Computed values

## ZnTiAs₂S₈ (No. 5)
MACE-MPA-0+D3(BJ) (machine-learned potential) results
bulk modulus: 29 GPa